Calculated properties

InGa3AlN5 in R3m, (0001)-plane biaxial strain: +1.6%; DFT-r2SCAN (remark: without LO-TO splitting); highest zone-center phonon frequency: 774 cm-1
NiAuIn in Imma; SevenNet-0 (machine-learned potential) (remark: doubtful: it relaxed to a cell whose proportions differ from the given one's by over 8%; without LO-TO splitting); highest zone-center phonon frequency: 253 cm-1